AlB4P3As2 (R3m) (at 6 GPa) was studied in r²SCAN (remark: without LO-TO splitting), where its highest zone-center phonon frequency equals 800 cm⁻¹.

Ta2Ni3Ir (R-3m) (on the lattice of Ta2CoNi3) was studied in r²SCAN, where its lowest optical phonon at the zone centre (negative if imaginary) equals -55.14 cm⁻¹.

Within vdW-DF2, Nb6C3N2 (C2/m) is found to have a density of states within about 0.4 eV of the Fermi level of 0.450 states/eV per atom.

InAlN2 (R3m) (-1.5% biaxial strain in the (10-10) plane) was studied in r²SCAN, where its strain normal to the (10-10) plane equals 1.169 %.

Within HSE06, GdGaO3 (C2/m) (remark: doubtful: the cell and its end members may not have kept one structure) is found to have an energy of mixing from Ga2O3 and Gd2O3 in the C2/m structure of 137.6 meV/atom.

Within optB88-vdW, Mn2NiPt9 (P-3m1) is found to have a net magnetic moment of 0.78 μB per atom.

Within r²SCAN+rVV10, LiSnAs (P3m1) is found to have a formation energy of -0.37 eV per atom.

Within r²SCAN, Ti4GaSn (P-6m2) is found to have a volume of 17.1 Å³ per atom.